Relaxed structures from a DFT study of interstitial Ag at the Zn core of the 30° Shockley partial in ZnS (F-43m)

They can include metastable forms and reference structures, such as a clean host or a free molecule. Learned potentials proposed many of the starting structures, and made any amorphous part.

The defect in the dipole's cell (AgS288Zn288, charge +1), relaxed in r2SCAN:
577
Lattice="20.4859 -18.6917 0.9476 19.2474 18.6917 -1.1336 0 0 15.2456" pbc="T T T"
Zn 12.667 9.67 -0.458
Zn 25.874 9.819 -0.481
S 12.693 12.031 -0.459
S 25.891 12.108 -0.479
S 21.538 5.829 -0.355
Zn 17.099 6.578 -0.36
Zn 23.692 6.663 -0.364
S 17.1 8.919 -0.396
S 23.707 8.97 -0.434
Zn 19.295 9.711 -0.39
S 19.316 12.043 -0.374
Zn 14.912 12.79 -0.388
Zn 21.516 12.851 -0.401
S 21.552 15.177 -0.338
Zn 17.185 15.931 -0.302
Zn 21.56 3.508 -0.237
S 24.018 -0.413 -0.064
Zn 19.594 0.375 -0.081
Zn 26.149 0.401 -0.083
Zn 12.989 0.332 -0.024
S 22.003 -3.508 0.096
Zn 24.193 -2.76 0.122
Zn 17.553 -2.733 0.094
S 15.387 -3.52 0.167
S 28.754 -3.451 0.227
Zn 28.738 -5.845 0.313
S 13.265 -6.653 0.358
Zn 11.035 -2.72 0.395
Zn 30.999 -2.8 0.539
Zn 8.859 -5.817 0.557
S 35.446 -3.553 0.626
S 8.838 -3.528 0.643
Zn 4.515 -2.697 0.744
S 31.197 -0.417 0.804
S 37.779 -0.418 0.756
Zn 35.617 0.376 0.8
S 4.584 -0.368 0.852
Zn 2.425 0.414 0.914
Zn 9.136 0.315 0.962
S 35.756 2.705 0.98
Zn 4.838 3.518 1.094
Zn 31.532 3.602 1.119
S 9.323 2.682 1.22
S 31.452 5.889 1.183
Zn 7.122 6.592 1.252
Zn 29.272 0.569 1.351
S 29.322 2.825 1.446
S 11.559 5.763 1.415
Zn 26.995 6.708 1.395
S 27.012 8.999 1.372
Zn 24.803 12.893 1.442
Zn 11.57 3.374 1.462
S 24.844 5.855 1.497
Zn 13.761 6.541 1.496
S 13.776 8.901 1.454
S 20.409 8.939 1.515
Zn 15.981 9.677 1.506
Zn 22.594 9.752 1.483
S 16.01 12.024 1.518
S 22.608 12.07 1.499
Zn 18.218 12.814 1.535
S 16.106 2.702 1.61
S 22.723 2.711 1.645
Zn 18.279 3.483 1.645
Zn 24.86 3.544 1.598
S 18.233 5.819 1.554
Zn 20.412 6.612 1.554
S 18.264 15.152 1.597
Zn 20.477 15.963 1.577
S 20.727 -0.405 1.836
S 27.322 -0.397 1.846
Zn 16.305 0.368 1.823
Zn 22.884 0.382 1.828
S 14.162 -0.415 1.886
S 23.087 -15.942 2.024
S 18.685 -3.509 2.007
S 25.355 -3.494 2.045
Zn 20.864 -2.738 1.99
Zn 18.721 -15.174 2.057
S 18.767 -12.845 2.127
S 25.375 -12.826 2.117
Zn 20.977 -12.053 2.101
S 20.987 -9.717 2.121
Zn 23.193 -8.947 2.127
S 16.555 -6.62 2.148
S 23.185 -6.602 2.093
Zn 25.389 -5.854 2.132
Zn 18.742 -5.836 2.091
Zn 27.564 -2.777 2.096
Zn 14.257 -2.73 2.069
Zn 14.426 -12.038 2.213
S 27.621 -9.734 2.194
Zn 16.589 -8.936 2.167
S 29.85 -6.614 2.235
S 14.393 -9.736 2.25
Zn 29.837 -8.991 2.285
Zn 12.162 -5.862 2.272
S 12.121 -3.581 2.262
Zn 9.977 -8.921 2.397
S 9.953 -6.628 2.442
Zn 32.077 -5.898 2.39
S 32.117 -3.531 2.449
Zn 34.36 -2.784 2.534
S 5.576 -3.491 2.639
Zn 7.794 -2.683 2.571
S 7.835 -0.38 2.75
S 34.495 -0.434 2.694
Zn 32.372 0.417 2.735
Zn 38.888 0.391 2.67
S 1.322 -0.391 2.812
Zn 5.706 0.412 2.764
Zn 34.727 3.522 2.899
S 32.512 2.725 3.008
S 5.931 2.751 3.001
Zn 8.201 3.44 3.11
Zn 30.359 6.685 3.106
S 8.218 5.813 3.166
Zn 28.107 3.646 3.307
S 28.146 5.925 3.254
Zn 10.444 6.542 3.304
S 10.454 8.917 3.256
Zn 25.896 9.78 3.293
S 25.895 12.081 3.326
S 12.759 2.669 3.41
S 14.906 5.801 3.413
Zn 23.715 6.649 3.411
S 17.099 8.919 3.416
S 23.712 8.961 3.374
Zn 12.667 9.669 3.352
Zn 19.294 9.711 3.422
S 12.694 12.029 3.351
S 19.314 12.044 3.438
Zn 14.912 12.789 3.423
Zn 21.514 12.851 3.412
S 26.008 2.741 3.481
Zn 14.943 3.451 3.494
Zn 21.595 3.506 3.545
S 21.548 5.831 3.454
Zn 17.098 6.578 3.453
S 21.551 15.178 3.475
Zn 17.185 15.931 3.509
S 19.432 2.711 3.557
S 10.93 -0.539 3.697
S 17.442 -0.403 3.743
S 24.024 -0.405 3.745
Zn 19.6 0.382 3.728
Zn 26.149 0.43 3.726
Zn 12.988 0.33 3.788
Zn 22.006 -15.165 3.934
S 22.006 -3.503 3.907
Zn 17.555 -2.729 3.905
Zn 24.196 -2.749 3.932
S 19.788 -15.966 3.955
S 22.065 -12.827 4.003
Zn 17.693 -12.051 4.04
Zn 24.283 -12.056 4.022
S 24.303 -9.708 4.036
Zn 19.884 -8.941 4.027
S 19.862 -6.61 3.999
S 26.525 -6.594 4.049
Zn 22.057 -5.843 3.992
S 15.389 -3.519 3.978
S 28.753 -3.45 4.037
S 15.486 -12.853 4.106
S 17.684 -9.727 4.067
Zn 26.519 -8.959 4.091
Zn 15.44 -5.832 4.057
Zn 28.738 -5.843 4.124
Zn 13.294 -8.951 4.166
S 13.265 -6.654 4.169
Zn 11.033 -2.726 4.206
S 11.082 -9.713 4.283
Zn 8.856 -5.829 4.367
S 35.447 -3.554 4.436
Zn 30.996 -2.796 4.351
S 8.837 -3.537 4.454
Zn 4.513 -2.696 4.559
S 31.184 -0.411 4.611
S 37.782 -0.419 4.567
Zn 35.62 0.374 4.61
S 4.583 -0.368 4.665
Zn 2.425 0.415 4.726
Zn 9.137 0.313 4.774
S 35.768 2.703 4.79
Zn 4.838 3.518 4.905
Zn 31.491 3.601 4.918
S 9.323 2.681 5.031
S 31.454 5.891 4.99
Zn 29.263 0.615 5.13
Zn 7.121 6.592 5.064
S 29.274 2.862 5.155
S 11.558 5.762 5.226
Zn 27.016 6.702 5.168
S 27.014 8.996 5.179
Zn 24.808 12.879 5.242
Zn 11.569 3.373 5.273
S 24.854 5.858 5.298
Zn 13.76 6.541 5.307
S 13.776 8.902 5.266
S 20.411 8.939 5.325
Zn 15.98 9.678 5.318
Zn 22.599 9.747 5.285
S 16.008 12.024 5.33
S 22.609 12.066 5.308
Zn 18.216 12.815 5.347
S 16.113 2.704 5.419
Zn 18.289 3.484 5.448
Zn 24.87 3.546 5.373
S 18.237 5.82 5.364
Zn 20.419 6.611 5.356
S 18.263 15.152 5.409
Zn 20.476 15.963 5.389
S 22.731 2.715 5.452
S 20.73 -0.402 5.647
Zn 16.307 0.37 5.633
Zn 22.887 0.389 5.632
S 14.165 -0.414 5.697
S 27.332 -0.388 5.653
S 23.086 -15.941 5.837
S 18.687 -3.507 5.818
Zn 20.865 -2.735 5.8
Zn 18.728 -15.173 5.868
S 18.77 -12.843 5.937
S 25.375 -12.826 5.929
Zn 20.979 -12.051 5.912
S 20.988 -9.715 5.931
Zn 23.195 -8.945 5.938
S 23.186 -6.599 5.904
Zn 18.743 -5.834 5.902
Zn 25.39 -5.849 5.943
S 25.359 -3.489 5.856
Zn 27.568 -2.766 5.906
Zn 14.258 -2.729 5.879
Zn 14.424 -12.039 6.021
S 27.621 -9.734 6.005
Zn 16.589 -8.935 5.977
S 16.556 -6.618 5.959
S 29.851 -6.615 6.045
S 14.394 -9.735 6.06
Zn 29.837 -8.991 6.096
Zn 12.162 -5.863 6.083
S 12.123 -3.581 6.073
Zn 9.975 -8.924 6.202
Zn 32.078 -5.901 6.199
S 9.954 -6.63 6.254
S 32.12 -3.534 6.255
Zn 34.362 -2.785 6.344
S 5.577 -3.501 6.447
Zn 7.794 -2.687 6.379
S 34.496 -0.435 6.503
Zn 32.371 0.41 6.534
Zn 38.886 0.392 6.482
S 1.321 -0.391 6.624
S 7.834 -0.383 6.561
Zn 5.707 0.413 6.575
Zn 34.728 3.521 6.7
S 32.513 2.722 6.792
S 5.931 2.751 6.812
Zn 8.202 3.441 6.922
Zn 30.361 6.685 6.905
Zn 28.104 3.646 7.025
S 8.218 5.813 6.977
S 28.148 5.925 7.054
Zn 10.444 6.542 7.115
S 10.454 8.917 7.067
Zn 25.898 9.779 7.088
S 25.896 12.08 7.134
S 12.759 2.669 7.22
S 14.906 5.802 7.224
Zn 23.718 6.649 7.193
S 17.099 8.92 7.226
S 23.714 8.962 7.184
Zn 12.667 9.669 7.164
Zn 19.295 9.711 7.23
S 12.693 12.03 7.163
S 19.314 12.044 7.248
Zn 14.912 12.79 7.235
Zn 21.514 12.851 7.219
S 26.009 2.743 7.277
Zn 14.943 3.452 7.3
Zn 21.597 3.507 7.34
S 21.551 5.833 7.263
Zn 17.099 6.579 7.26
S 21.551 15.177 7.284
Zn 17.184 15.932 7.321
S 19.434 2.712 7.366
S 10.93 -0.538 7.506
Zn 19.602 0.383 7.537
Zn 26.147 0.432 7.522
S 17.444 -0.402 7.554
S 24.023 -0.404 7.553
Zn 12.988 0.33 7.597
Zn 22.006 -15.165 7.746
S 22.007 -3.502 7.718
Zn 17.556 -2.728 7.715
Zn 24.196 -2.749 7.741
S 19.788 -15.965 7.769
S 22.065 -12.827 7.814
Zn 17.694 -12.05 7.849
Zn 24.283 -12.056 7.834
S 24.303 -9.708 7.847
Zn 19.885 -8.941 7.838
S 19.863 -6.61 7.809
Zn 22.057 -5.842 7.803
S 15.39 -3.518 7.789
S 28.756 -3.452 7.846
S 15.489 -12.854 7.913
S 17.685 -9.727 7.877
Zn 26.519 -8.959 7.902
S 26.525 -6.594 7.859
Zn 15.441 -5.831 7.867
Zn 28.738 -5.844 7.934
Zn 13.295 -8.95 7.974
S 13.266 -6.653 7.981
Zn 11.033 -2.725 8.015
S 11.083 -9.713 8.093
Zn 8.857 -5.828 8.175
S 35.446 -3.553 8.249
Zn 31.003 -2.809 8.16
S 8.837 -3.537 8.264
Zn 4.513 -2.696 8.363
S 31.21 -0.429 8.423
S 37.779 -0.418 8.379
Zn 35.617 0.376 8.421
S 4.583 -0.368 8.474
Zn 2.424 0.415 8.538
Zn 9.138 0.314 8.584
S 35.755 2.705 8.603
Zn 4.838 3.518 8.717
Zn 31.54 3.601 8.709
S 9.324 2.682 8.842
S 29.324 2.805 8.846
S 31.46 5.888 8.792
Zn 29.268 0.548 8.916
Zn 7.121 6.592 8.875
Zn 27.008 6.707 8.945
S 11.559 5.763 9.038
S 27.014 9 8.987
Zn 24.804 12.892 9.042
Zn 11.57 3.374 9.084
Zn 24.861 3.558 9.147
S 24.852 5.863 9.104
Zn 13.761 6.541 9.118
S 13.776 8.902 9.078
S 20.411 8.94 9.135
Zn 15.981 9.678 9.129
Zn 22.596 9.75 9.088
S 16.009 12.025 9.141
S 22.609 12.069 9.117
S 16.107 2.703 9.227
Zn 18.28 3.485 9.249
S 18.235 5.82 9.173
Zn 20.415 6.614 9.159
Zn 18.217 12.815 9.158
S 18.264 15.152 9.22
Zn 20.477 15.963 9.199
S 22.729 2.716 9.259
Zn 16.305 0.37 9.442
Zn 22.889 0.387 9.438
S 14.163 -0.413 9.508
S 20.732 -0.401 9.459
S 27.323 -0.4 9.457
S 23.087 -15.941 9.649
S 18.687 -3.507 9.629
Zn 20.866 -2.735 9.61
Zn 18.72 -15.174 9.68
S 18.767 -12.844 9.749
S 25.375 -12.826 9.74
Zn 20.977 -12.052 9.723
S 20.987 -9.717 9.743
Zn 23.194 -8.947 9.75
S 23.185 -6.601 9.715
Zn 18.744 -5.834 9.712
S 25.357 -3.493 9.665
Zn 27.566 -2.779 9.715
Zn 14.257 -2.729 9.69
Zn 14.431 -12.037 9.828
S 27.621 -9.734 9.817
Zn 16.592 -8.935 9.787
S 16.557 -6.618 9.77
Zn 25.389 -5.854 9.753
S 14.396 -9.735 9.869
Zn 29.837 -8.991 9.908
S 29.85 -6.615 9.857
Zn 12.163 -5.861 9.893
S 12.122 -3.579 9.884
Zn 9.978 -8.92 10.007
Zn 32.078 -5.902 10.013
S 9.954 -6.627 10.065
S 32.118 -3.535 10.073
Zn 34.36 -2.785 10.157
Zn 7.794 -2.683 10.188
S 5.576 -3.492 10.255
S 34.495 -0.433 10.317
Zn 38.885 0.391 10.293
S 1.32 -0.391 10.435
S 7.835 -0.38 10.371
Zn 5.706 0.413 10.385
Zn 32.371 0.412 10.352
Zn 34.717 3.52 10.517
S 32.494 2.725 10.616
S 5.931 2.751 10.623
Zn 8.202 3.441 10.733
Zn 28.242 3.554 10.671
Zn 30.401 6.692 10.716
S 8.218 5.813 10.788
S 28.172 5.933 10.83
Zn 10.444 6.542 10.927
S 10.454 8.917 10.879
Zn 25.877 9.816 10.862
S 25.892 12.107 10.938
S 12.76 2.671 11.032
S 26.005 2.706 11.047
S 14.907 5.802 11.035
Zn 23.702 6.66 10.979
S 17.1 8.92 11.038
S 23.711 8.969 10.993
Zn 12.667 9.669 10.976
Zn 19.295 9.712 11.042
S 12.694 12.029 10.976
Zn 14.912 12.79 11.047
Zn 21.516 12.851 11.031
Zn 14.944 3.452 11.112
Zn 21.562 3.515 11.118
S 21.543 5.836 11.072
Zn 17.1 6.579 11.072
S 19.316 12.044 11.06
S 21.552 15.177 11.096
Zn 17.185 15.931 11.132
S 19.414 2.707 11.171
S 10.93 -0.533 11.317
Zn 19.595 0.378 11.346
S 17.438 -0.405 11.364
S 24.022 -0.411 11.365
Zn 12.989 0.332 11.409
Zn 26.159 0.389 11.352
S 22.004 -3.506 11.529
Zn 17.554 -2.731 11.526
S 19.785 -15.965 11.58
Zn 22.004 -15.166 11.557
S 22.064 -12.828 11.626
Zn 24.282 -12.057 11.645
Zn 19.884 -8.944 11.649
S 19.861 -6.612 11.621
Zn 22.056 -5.847 11.614
S 15.389 -3.518 11.6
Zn 24.195 -2.761 11.552
S 15.484 -12.854 11.726
Zn 17.692 -12.052 11.662
S 17.683 -9.729 11.689
S 24.302 -9.708 11.659
Zn 26.519 -8.96 11.714
S 26.525 -6.594 11.671
Zn 15.443 -5.83 11.678
Zn 28.738 -5.845 11.746
S 28.754 -3.451 11.659
Zn 13.304 -8.946 11.783
S 13.267 -6.65 11.791
Zn 11.035 -2.72 11.826
S 11.087 -9.708 11.901
Zn 8.859 -5.817 11.984
Zn 30.998 -2.802 11.975
S 35.446 -3.553 12.06
S 8.838 -3.528 12.075
Zn 4.515 -2.697 12.176
S 31.194 -0.416 12.236
S 37.779 -0.418 12.191
Zn 35.617 0.375 12.235
S 4.583 -0.368 12.286
Zn 2.424 0.415 12.349
Zn 9.137 0.315 12.395
S 35.753 2.705 12.414
Zn 4.838 3.518 12.528
Zn 31.507 3.598 12.541
S 31.457 5.888 12.612
S 9.324 2.683 12.654
Zn 7.121 6.592 12.686
Zn 29.266 0.586 12.755
S 29.287 2.838 12.775
Ag 27.024 4.418 12.758
S 11.559 5.763 12.849
Zn 27.005 6.943 12.809
S 27.014 9.146 12.803
Zn 11.57 3.374 12.896
S 24.8 5.894 12.93
Zn 13.762 6.541 12.93
S 13.777 8.901 12.889
S 20.411 8.939 12.948
Zn 15.981 9.678 12.94
Zn 22.594 9.753 12.906
S 22.61 12.069 12.931
Zn 24.807 12.89 12.863
S 16.109 2.704 13.041
S 18.236 5.819 12.986
Zn 20.414 6.614 12.978
S 16.01 12.024 12.953
Zn 18.218 12.814 12.969
S 18.264 15.152 13.031
Zn 20.477 15.963 13.011
S 22.613 2.665 13.073
Zn 18.282 3.484 13.069
Zn 24.673 3.478 13.052
S 14.163 -0.411 13.32
S 20.712 -0.42 13.27
S 27.328 -0.397 13.28
Zn 22.874 0.332 13.259
Zn 16.306 0.37 13.256
S 18.679 -3.516 13.44
Zn 20.857 -2.752 13.423
S 23.086 -15.942 13.459
Zn 18.719 -15.175 13.491
Zn 20.976 -12.053 13.535
S 23.184 -6.602 13.527
Zn 18.74 -5.841 13.525
S 25.356 -3.493 13.479
Zn 27.567 -2.783 13.53
Zn 14.262 -2.725 13.502
S 18.765 -12.845 13.561
S 25.375 -12.826 13.552
Zn 14.435 -12.038 13.644
S 20.986 -9.717 13.555
S 27.621 -9.734 13.628
Zn 16.59 -8.937 13.6
Zn 23.193 -8.948 13.561
S 16.553 -6.622 13.582
Zn 25.389 -5.855 13.566
S 14.392 -9.736 13.683
Zn 29.837 -8.991 13.719
S 29.85 -6.614 13.669
Zn 12.174 -5.849 13.705
S 12.126 -3.57 13.696
Zn 10.027 -8.885 13.821
Zn 32.078 -5.9 13.824
S 9.964 -6.601 13.876
S 32.118 -3.533 13.883
Zn 34.361 -2.784 13.968
Zn 7.795 -2.682 14.002
S 5.577 -3.493 14.07
S 34.493 -0.432 14.129
Zn 38.886 0.391 14.105
S 1.321 -0.391 14.246
S 7.835 -0.379 14.183
Zn 5.706 0.413 14.197
Zn 32.368 0.413 14.165
Zn 34.719 3.52 14.33
S 32.496 2.725 14.433
S 5.931 2.751 14.435
Zn 8.202 3.441 14.544
Zn 30.39 6.687 14.531
S 8.219 5.813 14.6
S 28.154 5.936 14.717
Zn 10.444 6.543 14.738
S 10.454 8.918 14.69
S 12.76 2.671 14.844
S 14.907 5.801 14.847
S 25.996 2.725 14.94
Zn 14.944 3.452 14.926
Zn 28.197 3.575 14.897
S 19.411 2.704 14.995
S 10.93 -0.534 15.13
S 17.437 -0.407 15.178
S 19.785 -15.965 15.39
Zn 22.004 -15.166 15.368
S 22.064 -12.828 15.437
S 19.86 -6.613 15.433
Zn 22.055 -5.848 15.427
S 15.484 -12.855 15.541
Zn 17.692 -12.052 15.475
Zn 24.282 -12.057 15.456
S 17.683 -9.729 15.501
S 24.302 -9.709 15.471
Zn 26.519 -8.96 15.525
Zn 19.883 -8.944 15.461
S 26.525 -6.595 15.483
Zn 15.441 -5.833 15.491
Zn 13.299 -8.95 15.6
S 11.081 -9.712 15.718
